At the LDA level, Ag2Ga2Se3Te (space group P3m1) (remark: doubtful) shows a density of electronic states g(E) within roughly 0.2 eV on either side of the Fermi level of 0.229 states/eV per atom. At the PBEsol level, HfTiCr2N4 (space group P2/m) shows a theoretical density of 8.536 g cm⁻³, a mean NN distance of 2.084 Å, a cell parameter a of 4.988 Å, a lattice constant b of 3.054 Å, a lattice parameter c of 5.276 Å and a conventional unit-cell parameter β of 110.7 deg.